Simulation summary

Q: What does DFT (r2SCAN) give for orthorhombic NiPd$_3$Hg$_2$Al$_3$ [#38]?
A: The volume per atom is 15.5 Å^3/atom.

Task: estimate the DFT (r2SCAN) result for orthorhombic Zn$_8$In$_2$O$_{11}$ [#71].
Answer: ion-clamped dielectric constant (r²SCAN) 4.48

Task: estimate the hybrid DFT (HSE06) result for rhombohedral Sr$_7$Sn(BO$_3$)$_6$ [#148].
Answer: computed band gap 5.67 eV

Q: What does hybrid DFT (HSE06) give for triclinic K$_3$Co$_2$TaN$_4$ [#2]?
A: The computed band gap is 1.96 eV.